Calculated properties

We ran r2SCAN+rVV10 on ZrIBr (R-3m) and found that its theoretical density is 5.94 g cm⁻³ and its cohesion energy is 4.21 eV per atom.
When Ti4V4Fe15Si9 (F-43m) (double counting: fixed, bands: pbesol, kelvin: 600) is calculated with PBEsol+DMFT at 600 K with a fixed double counting, paramagnetic, with an assumed rate for phonons, the paramagnetic-state electrical resistivity at 600 K from dynamical mean-field theory is 212 μΩ-cm.